| crystal | symmetry | system | method | remark | result |
|---|---|---|---|---|---|
| Zr₂TiCo₃Cu₆ | Fmmm, No. 69 | - | GGA-PBEsol | - | density of states within about 0.4 eV of the Fermi level 0.389 states/eV per atom |
| HfMo₃Se₂Te₆ | P3m1, No. 156 | - | r2SCAN+rVV10 | - | density of states within about 0.4 eV of the Fermi level 0.205 states/eV per atom |
| YTiNi | Pnma, No. 62 | on the lattice of ScTiNi | optB88-vdW | - | density of states within about 0.4 eV of the Fermi level 0.911 states/eV per atom |
| HfMoSn₂Se₈ | C2/m, No. 12 | -0.75% biaxial strain in the (010) plane | r2SCAN+rVV10 | - | density of states within about 0.4 eV of the Fermi level 0.371 states/eV per atom; spin polarisation near the Fermi level 42.05 %; largest spin moment on one atom 1.715 μB; energy relative to the unstrained cell 0.754 meV/atom; mean in-plane stress, positive in tension -0.605 GPa |
| Hf₂Nb₃MoN₆ | Amm2, No. 38 | -3% biaxial strain in the (001) plane | HSE | - | density of states within about 0.4 eV of the Fermi level 0.259 states/eV per atom; energy relative to the unstrained cell 43.46 meV/atom; mean in-plane stress, positive in tension -22.58 GPa |
| UGa | Cmmm, No. 65 | started as Cmcm | DFT-LDA | doubtful | density of states within about 0.4 eV of the Fermi level 2.021 states/eV per atom; largest spin moment on one atom 0.614 μB; energy relative to the Cmmm structure 2.24 meV/atom |
| CrZn₃Se₄ | P4̄3m, No. 215 | spins ferromagnetic | DFT-LDA | - | density of states within about 0.4 eV of the Fermi level 0.486 states/eV per atom; spin polarisation near the Fermi level 99.91 %; largest spin moment on one atom 3.135 μB |
| YLuCu₂Si₂ | P6̄m2, No. 187 | on the lattice of LuScCu2Si2 | GAM | - | density of states within about 0.4 eV of the Fermi level 0.371 states/eV per atom |
| PbSn4HgSe6 | P2/m | - | r²SCAN | - | density of states within about 0.4 eV of the Fermi level 0.225 states/eV per atom |
| Nb₂MoIr₃Co₆ | Pmmm, No. 47 | - | r²SCAN | doubtful: the cells may be in different spin or electronic states, so their differences needn't come from the stated change | density of states within about 0.4 eV of the Fermi level 0.622 states/eV per atom; spin polarisation near the Fermi level -25.16 %; largest spin moment on one atom 1.197 μB |
| ZrTi₃Co₂Ni₂Ge₄ | Pm, No. 6 | - | DFT-LDA | - | density of states within about 0.4 eV of the Fermi level 0.757 states/eV per atom |
| Ti4MoGeSi2 | Cmmm | - | GGA-PBEsol | - | density of states within about 0.4 eV of the Fermi level 0.730 states/eV per atom; shear modulus (Hill average) 60.66 GPa; Young's modulus (Hill average) 161.8 GPa; highest zone-centre vibration of the computed cell 367.0 cm⁻¹; energy relative to the Imm2 order -56.80 meV/atom; Poisson's ratio (Hill average) 0.334 |
| Ag₃CuBr₈ | R3̄m, No. 166 | at 2 GPa | revTPSS | - | density of states within about 0.4 eV of the Fermi level 0.797 states/eV per atom |
| Hf4NbCrN6 | Amm2 | - | PBEsol+SOC | doubtful: the run may have ended in a false, metastable or unconverged electronic or spin state | density of states within about 0.4 eV of the Fermi level 0.529 states/eV per atom; largest spin moment on one atom 0.001 μB |
| ZrIr₂SiGe | I4mm, No. 107 | - | TM | - | density of states within about 0.4 eV of the Fermi level 0.360 states/eV per atom |
| PdNi₅Te₆Se₂ | R3m, No. 160 | -1% biaxial strain in the (0001) plane | GAM | - | density of states within about 0.4 eV of the Fermi level 0.622 states/eV per atom |